First-principles data

Nb6InS8 (P3), neutral S-on-Nb antisite (site 1 of 2), 30-atom cell, from the pure elements
functional: HSE06
remark: doubtful: it includes the strain energy of another functional's geometry
defect formation enthalpy ΔH_f: 4.0 eV

TiSnS2Se2 (P3m1, No. 156), neutral titanium vacancy (V(Ti)) (site 2 of 2), 48-atom cell, from the pure elements
functional: r²SCAN+D3(BJ)
remark: doubtful: the cell, or its vacuum, may be too small for this result
defect formation enthalpy ΔH_f: 6.1 eV

Ta2O5 (Pbam, No. 55), neutral oxygen vacancy (V(O)) (site 3 of 3), 28-atom cell, O-rich
functional: r²SCAN
defect formation enthalpy ΔH_f: 6.5 eV

Ti2Ga (I4/mmm, No. 139), neutral titanium antisite on the gallium site (Ti(Ga)), 27-atom cell, Ga-rich
functional: PBEsol
defect formation enthalpy ΔH_f: 1.8 eV

Ag15In4Sb (P4/mmm, No. 123), neutral indium vacancy (V(In)) (site 2 of 2), 40-atom cell, from the pure elements
functional: r²SCAN
defect formation enthalpy ΔH_f: 0.8 eV

In5AlN4As2 (P3m1, No. 156), neutral nitrogen vacancy (V(N)) (site 1 of 4), 36-atom cell, from the pure elements
functional: r²SCAN
defect formation enthalpy ΔH_f: 0.9 eV

InGa6P3Sb4 (Cm, No. 8), neutral phosphorus antisite on the gallium site (P(Ga)) (site 3 of 6), 42-atom cell, from the pure elements
functional: SevenNet-0 (machine-learned potential)
defect formation enthalpy ΔH_f: 1.0 eV

AgSAsO (P21, No. 4), neutral arsenic antisite on the sulfur site (As(S)) (site 1 of 2), 32-atom cell, from the pure elements
functional: r²SCAN-L
remark: doubtful: it includes the strain energy of another functional's geometry
defect formation enthalpy ΔH_f: 1.4 eV

Ca2PtGe2 (C2/m, No. 12), neutral germanium antisite on the platinum site (Ge(Pt)), 30-atom cell, from the pure elements
functional: PET-OMat-S (machine-learned potential)
defect formation enthalpy ΔH_f: 1.4 eV

Ba2CdH6 (I4/mmm, No. 139), neutral barium vacancy (V(Ba)), 45-atom cell, from the pure elements
functional: AM05
remark: doubtful: it includes the strain energy of another functional's geometry
defect formation enthalpy ΔH_f: 5.5 eV

V2W (P63/mmc, No. 194), neutral vanadium vacancy (Vac(V)) (site 2 of 2), 36-atom cell, V-rich
functional: PBEsol
defect formation enthalpy ΔH_f: 2.5 eV

Cd3B2O6 (P-1), neutral Cd interstitial, 44-atom cell, from the pure elements
functional: r²SCAN
defect formation enthalpy ΔH_f: 2.7 eV

Hg2Zn2OF6 (Fd-3m, No. 227), neutral mercury antisite on the zinc site (Hg(Zn)), 44-atom cell, from the pure elements
functional: PBEsol+D3
remark: doubtful: it includes the strain energy of another functional's geometry
defect formation enthalpy ΔH_f: 3.1 eV

Cu2In (Fd-3m, No. 227), neutral copper vacancy (V(Cu)), 24-atom cell, In-rich
functional: HSE06
remark: doubtful: it includes the strain energy of another functional's geometry
defect formation enthalpy ΔH_f: 1.1 eV

SrAgO2 (P4/mmm, No. 123), neutral strontium vacancy (V(Sr)), 32-atom cell, from the pure elements
functional: r²SCAN+D3(BJ)-ATM
defect formation enthalpy ΔH_f: 7.6 eV

Pb4F7I (Cmcm, No. 63), neutral iodine antisite on the lead site (I(Pb)) (8-fold site), 24-atom cell, from the pure elements
functional: AM05
remark: doubtful: it includes the strain energy of another functional's geometry
defect formation enthalpy ΔH_f: 5.8 eV

TaNb2Rh3 (P4/mmm, No. 123), neutral tantalum vacancy (V(Ta)), 24-atom cell, from the pure elements
functional: HSE06
remark: doubtful: it includes the strain energy of another functional's geometry
defect formation enthalpy ΔH_f: 2.1 eV

MgLaNi4 (F-43m), neutral Mg vacancy, 24-atom cell, from the pure elements
functional: AM05
remark: doubtful: it includes the strain energy of another functional's geometry
defect formation enthalpy ΔH_f: 0.9 eV

Co3Ni5 (P2/m, No. 10), neutral cobalt antisite on the nickel site (Co(Ni)) (site 1 of 3), 32-atom cell, Ni-rich
functional: HSE06
remark: doubtful: it includes the strain energy of another functional's geometry
defect formation enthalpy ΔH_f: -0.6 eV

Zr2Cu2Si2AsP (P4mm, No. 99), neutral copper self-interstitial (Cu(i)), 32-atom cell, from the pure elements
functional: LDA
remark: doubtful: it includes the strain energy of another functional's geometry
defect formation enthalpy ΔH_f: 0.9 eV

Ca2Ag5Zn5 (Pmmm, No. 47), neutral calcium vacancy (V(Ca)) (next to 10 Ag and 8 Zn), 24-atom cell, from the pure elements
functional: LDA
remark: doubtful: it includes the strain energy of another functional's geometry
defect formation enthalpy ΔH_f: 3.1 eV

HgZn4Se2Te3 (Cm, No. 8), neutral selenium vacancy (V(Se)) (next to 1 Hg and 3 Zn), 30-atom cell, from the pure elements
functional: optB88-vdW
remark: doubtful: it includes the strain energy of another functional's geometry
defect formation enthalpy ΔH_f: 1.2 eV

Ba3TaSn2O9 (P2/m, No. 10), neutral barium vacancy (V(Ba)) (site 1 of 2), 30-atom cell, from the pure elements
functional: LDA
remark: doubtful: it includes the strain energy of another functional's geometry
defect formation enthalpy ΔH_f: 5.4 eV

In7GaP7Sb (Cm), neutral In vacancy (site 5 of 7), 32-atom cell, from the pure elements
functional: AM05
remark: doubtful: it includes the strain energy of another functional's geometry
defect formation enthalpy ΔH_f: 3.7 eV